With HSE06, we obtain for LiNbO3-type ZnGeO<sub>3</sub> ((11-20)-plane biaxial strain: -0.8%) a lowest photon energy hν with α ≥ 10 μm⁻¹ of 5.170 eV, a reflectance at 589 nm of 10.46 %, an index of refraction n for 589 nm light of 1.956, an extinction coefficient k at 589 nm of 0.000, an index of refraction n for 193 nm light of 2.189 and an extinction coefficient k at 193 nm of 0.283.